Task: estimate the B2GP-PLYP-D3(BJ)//ωB97X-D3(BJ) result for the gas-phase dissociative electron attachment e⁻ + AlMe(NMe2)2 → Al(NMe2)2⁻ + CH3 (remark: not checked against measurements).
Answer: thermochemical threshold energy at 0 K 2.46 eV

Q: What does CCSD(T)//ωB97X-D3(BJ) give for the gas-phase EI fragmentation pathway RhCl2(NH2) + e⁻ → [RhCl2]⁺ + NH2 + 2e⁻ (remark: not checked against measurements; some of this molecule's thresholds have a large triples correction; a ground state's spin is unsure)?
A: The thermochemical threshold energy at 0 K is 12.44 eV.

Task: estimate the r2SCAN-D4//ωB97X-D3(BJ) result for the HSO2 + H⁺ + 2e⁻ channel in the electron ionization of gas-phase SO2H2 (remark: not checked against measurements).
Answer: thermochemical threshold energy at 0 K 16.37 eV

Task: estimate the r2SCAN-D4//ωB97X-D3(BJ) result for the gas-phase ion-pair formation e⁻ + GaHI → GaH⁺ + I⁻ + e⁻ (remark: not checked against measurements).
Answer: thermochemical threshold energy at 0 K 7.33 eV